Calculated properties

melt-quenched amorphous InGaZnO<sub>4</sub> (quench rate 270 K/ps), In atom (bonded to 4 O; to 5 O without the defect; 1.77 Å from the defect) at an O vacancy with one H 3.5 Å away (charge -1; as H on metal; the missing O was bonded to 1 In and 3 Zn; the metals nearest to the vacant site are In at 1.6 Å, In at 1.8 Å, Zn at 2.0 Å, Zn at 3.6 Å and In at 3.9 Å)
functional: r2SCAN
remark: not checked against measurements; a learned potential made the glass; metals trap two of the electrons, and in HSE06 such forms are almost never as stable as charge +1; includes a lasting rearrangement of the glass; without the cell's charged background, about 0.2 eV higher per unit of positive charge; with the core hole its sign may differ
initial-state In 1s binding-energy shift (relative to its element's mean in the defect-free film): 0.83 eV
initial-state In 1s binding-energy shift (relative to the same atom without the defect): 0.72 eV

amorphous multicomponent oxide with In, Ga and Zn cations in a mole ratio of 10:1:1, In atom (bonded to 6 O; 3.36 Å from the defect) at an O vacancy holding one H (charge -1; as H on metal; the missing O was bonded to 4 In; nearest metals In at 2.0 Å, In at 2.0 Å, In at 2.5 Å, In at 2.5 Å and Zn at 3.4 Å)
functional: r2SCAN
remark: not checked against measurements; a learned potential made the glass; it may ionize in a larger cell; metals trap two of the electrons, and in HSE06 such forms are almost never as stable as charge +1; without the cell's charged background, about 0.2 eV higher per unit of positive charge; with the core hole its sign may differ
initial-state In 1s binding-energy shift (relative to its element's mean in the defect-free film): 0.38 eV
initial-state In 1s binding-energy shift (relative to the same atom without the defect): 0.00 eV

amorphous indium gallium oxide with an atomic In:Ga ratio of 3:1, In atom (bonded to 5 O; 2.55 Å from the defect) at interstitial H (charge +1; as a hydroxyl; nearest metals In at 2.4 Å, In at 2.6 Å, In at 2.6 Å, In at 2.8 Å and In at 2.9 Å)
functional: r2SCAN
remark: not checked against measurements; a learned potential made the glass; without the cell's charged background, about 0.2 eV higher per unit of positive charge; with the core hole its sign may differ
initial-state In 1s binding-energy shift (relative to its element's mean in the defect-free film): 0.33 eV
initial-state In 1s binding-energy shift (relative to the same atom without the defect): 0.06 eV

amorphous indium zinc oxide with an atomic In:Zn ratio of 5:1, In atom (bonded to 6 O; 3.95 Å from the defect) at an O vacancy (charge 0; the missing O was bonded to 3 In; nearest metals In at 1.6 Å, In at 1.9 Å, In at 2.1 Å, In at 3.6 Å and In at 3.6 Å)
functional: r2SCAN
remark: not checked against measurements; a learned potential made the glass; with the core hole its sign may differ
initial-state In 1s binding-energy shift (relative to its element's mean in the defect-free film): -0.16 eV
initial-state In 1s binding-energy shift (relative to the same atom without the defect): 0.17 eV